Formula	System	Theory	Remark	Result
the reaction Al(acac)Cl* → Al(acac)* + Cl* on Al/Ni-terminated NiAl(110)	acac: acetylacetonate	optB88-vdW//rev-vdW-DF2	the same calculation in rev-vdW-DF2 missed its lab check; the top lies below the separated reactants or products	activation barrier from the adsorbed reactant 0.62 eV
the reaction CH3NH2* → CH2NH2* + H* on Si-terminated tetragonal MoSi2(112)	-	r2SCAN+rVV10//rev-vdW-DF2	the same calculation in rev-vdW-DF2 missed its lab check; the barrier may be too low, as DFT didn't follow the whole path	activation barrier from the adsorbed reactant 1.91 eV; energy of the transition state relative to the gas-phase reactant 0.50 eV
Mo(CO)6(a) → Mo(CO)5(a) + CO(a) on hydrogen-precovered molybdenum (110) at 4.6 H nm⁻²	periodic surface cell of 1.75 square nanometres	optB88-vdW//rev-vdW-DF2	the same calculation in rev-vdW-DF2 missed its lab check on clean surfaces' barriers	activation barrier from the adsorbed reactant 0.05 eV; energy of the transition state relative to the gas-phase reactant -4.36 eV; energy of the transition state less that on the clean surface, both relative to the gas 0.01 eV
loss of one H atom from adsorbed AlHCl2 to the Rh(111) surface, leaving AlCl2* and H*	-	optB88-vdW//rev-vdW-DF2	the same calculation in rev-vdW-DF2 missed its lab check	activation barrier from the adsorbed reactant 0.03 eV; energy of the transition state relative to the gas-phase reactant -2.77 eV
Ru(CH3)Cl3(ads) → RuCl3(ads) + CH3(ads) on RuAl(100) with Al termination	-	rev-vdW-DF2	this method missed its lab check; further bonds break past the saddle	activation barrier from the adsorbed reactant 1.11 eV
reaction O2* → 2 O* on Ru(0001) precovered with 1.3 dmbd per nm²	1.59 nm² cell, dmbd: 2,3-dimethylbutadiene	r2SCAN+rVV10//rev-vdW-DF2	the same calculation in rev-vdW-DF2 missed its lab check on clean surfaces' barriers; an adsorbed state may be short-lived	activation barrier from the adsorbed reactant 0.07 eV
reaction Ni(tmeda)Cl2* → Ni(CH3N(CH2)CH2CH2N(CH3)CH3)Cl2* + H* on Ni/Si-terminated NiSi(111) precovered with 2.6 Si per nm²	1.54 nm² cell, tmeda: tetramethylethylenediamine	rev-vdW-DF2	this method missed its lab check on clean surfaces' barriers; an adsorbed state may be short-lived	activation barrier from the adsorbed reactant 1.97 eV
reaction SiHCl3(a) → SiCl3(a) + H(a) on δ-Ni2Si(100), Ni termination, b < a < c axis convention	-	rev-vdW-DF2	this method missed its lab check; it probably has a faster way to split	activation barrier from the adsorbed reactant 0.04 eV; energy of the transition state relative to the gas-phase reactant -1.53 eV
NCCN(ads) → 2 CN(ads) on Ir(211)	-	r2SCAN+rVV10//rev-vdW-DF2	the same calculation in rev-vdW-DF2 missed its lab check	activation barrier from the adsorbed reactant 0.50 eV
loss of one H atom from adsorbed CH3CCHC to the Co(0001) surface, leaving CH2CCHC* and H*	-	RPBE//rev-vdW-DF2	-	activation barrier from the adsorbed reactant 0.60 eV
dissociation of adsorbed CHNH2 into adsorbed CHNH and an adsorbed H atom on Al-terminated γ-TiAl(110)	-	rev-vdW-DF2	this method missed its lab check	activation barrier from the adsorbed reactant 0.89 eV
MoO(NH2)Cl3* dissociation to MoO(NH)Cl3* and H* on the Mo/N termination of β-Mo2N(001)	-	optB88-vdW//rev-vdW-DF2	the same calculation in rev-vdW-DF2 missed its lab check	activation barrier from the adsorbed reactant 1.59 eV
surface dissociation step CH3NHC* + * → CH3NC* + H* on Al/Co-terminated CoAl(110)	-	r2SCAN+rVV10//rev-vdW-DF2	the same calculation in rev-vdW-DF2 missed its lab check; the slab's lower magnetic state isn't used	activation barrier from the adsorbed reactant 1.34 eV
loss of one H atom from adsorbed CH3NCH2 to the Cu(111) surface, leaving CH3NCH* and H*	-	optB88-vdW//rev-vdW-DF2	the same calculation in rev-vdW-DF2 missed its lab check	activation barrier from the adsorbed reactant 1.18 eV; energy of the transition state relative to the gas-phase reactant 0.35 eV
dissociation of SiHCl2* into SiHCl* and Cl* on the Si-terminated TiSi(210) surface (lattice parameters b < c < a)	-	r2SCAN+rVV10//rev-vdW-DF2	the same calculation in rev-vdW-DF2 missed its lab check	activation barrier from the adsorbed reactant 0.20 eV
elementary step *PH → *H + *P on the Al-terminated (001) surface of θ-phase CuAl2	-	RPBE//rev-vdW-DF2	-	activation barrier from the adsorbed reactant 0.34 eV